Calculated properties

When LiCaBi2 (space group No. 225) is calculated with r²SCAN, the V/N is 27.9 Å3/atom.
When RbVCl6 (space group No. 148) is calculated with HSE, the theoretical smallest valence-to-conduction band separation at the same k-point is 1.96 eV.
When YAB (YAl3(BO3)4) is calculated with r2SCAN+rVV10, the enthalpy of formation is -3.13 eV per atom.
When Pt2Ga3 (space group No. 164) is calculated with rev-vdW-DF2, the enthalpy of formation is -0.56 eV per atom.
When TiNb10Cu (space group No. 99) is calculated with linear response in PBEsol, the electron-phonon interaction constant λ is 1.23.
When jeppeite (K2Ti6O13) (space group No. 12) is calculated with r2SCAN+rVV10, the theoretical smallest valence-to-conduction band separation at the same k-point is 3.39 eV. Measurements on K2Ti6O13 (C2/m) find a band gap of 3.5 eV (powder).
We ran r2SCAN+rVV10 on Tl3VO4 (space group No. 173) and found that its density is 7.81 g/cm^3 and its cohesive energy is 4.61 eV per atom.
When KBaCeTaO6 (space group No. 216) is calculated with HSE, the theoretical VBM–CBM gap is 3.95 eV.
When Pd2AlSi (space group Fm-3m) is calculated with GGA-PBEsol, the density is 8.02 g/cm^3 and the N(EF) is 0.32 per eV per atom.
We ran a constant relaxation time in r2SCAN with spin-orbit coupling on kesterite Cu2ZnGeTe4 and found that its Seebeck coefficient α (no doping, 600 K) is -14 μV/K, its constant-relaxation-time thermoelectric power for 10²⁰ electrons/cm³ at 600 K is -87 μV/K and its S (p-type, 10²⁰ cm⁻³, 600 K, constant τ) is 87 μV/K.
When Gd2SnO2Br4 (space group No. 44) is calculated with r2SCAN+rVV10, the enthalpy of formation is -2.38 eV per atom.
When Sr2GeS4 (space group P21) is calculated with r2SCAN+rVV10, the density is 3.57 g/cm^3, the formation energy with respect to competing phases is -50 meV per atom and the cohesive energy is 4.55 eV per atom. When Sr2GeS4 (monoclinic, P21/m) is measured, the density is 3.51 g/cm³.
When NaSH (space group P4mm) is calculated with HSE, the theoretical VBM–CBM gap is 3.50 eV.
We ran r2SCAN+rVV10 on H4BN (space group No. 38) and found that its enthalpy of formation is -0.41 eV per atom.
When InTiNbO6 (space group No. 102) is calculated with r²SCAN, the V/N is 11.6 Å3/atom.
When Cs3Ta3O6(BO3)2 (space group No. 157) is calculated with r²SCAN, the ε_inf is 4.10, the lowest optical phonon frequency ω_opt(Γ) is 81 cm-1, the highest zone-centre vibrational frequency including the LO shift is 1305 cm-1 and the mean polar phonon frequency is 207 cm-1.
When BiSeI (space group Cmc21) is calculated with r2SCAN+rVV10, the lowest optical phonon frequency ω_opt(Γ) is -9 cm-1 and the highest zone-centre vibrational frequency including the LO shift is 193 cm-1.
When Li2ThMoN4 (space group I-42m) is calculated with r²SCAN, the enthalpy of formation is -1.09 eV per atom.
When Cd(HCO2)2 (space group No. 44) is calculated with HSE06, on the structure from r2SCAN, of the electrons alone, at long wavelengths, the refractive index n (HSE06) is 1.565 and the Δn (HSE06) is 0.234.
We ran r²SCAN on KBa3Ge4 (space group No. 25) and found that its ρph(300 K) along the most conductive axis is 52.32 μΩ·cm, its electrical resistivity anisotropy ratio (max/min) is 284.48, its r2SCAN electron-phonon resistivity at 77 K in the Ziman approximation is 19.07 μΩ·cm, its r2SCAN relative temperature coefficient of the electron-phonon resistivity, d(ln ρ)/dT, at room temperature is 0.35 % per K, its r2SCAN Drude scattering time τ at room temperature is 12.8 fs and its r2SCAN plasma frequency is 2.00 eV.
When ZrO2 (space group No. 60) is calculated with r²SCAN, the density is 5.48 g/cm^3, the formation energy with respect to competing phases is 41 meV per atom and the cohesive energy is 7.49 eV per atom. Measurements on ZrO2 (monoclinic, P21/c) find a density of 5.7 g/cm³ and a cohesive energy of 7.63 eV per atom (atomization enthalpy at 298 K, thermochemical cycle).
When Na2Ca3AgSb3 (space group No. 38) is calculated with HSE, the total magnetic moment per atom is 0.00 μB/atom.
When K2NbVO6 (space group No. 6) is calculated with r²SCAN, the theoretical VBM–CBM gap is 2.32 eV.
We ran r²SCAN on Li2GeMoO6 (space group R3) and found that its total magnetic moment per atom is 0.00 μB/atom.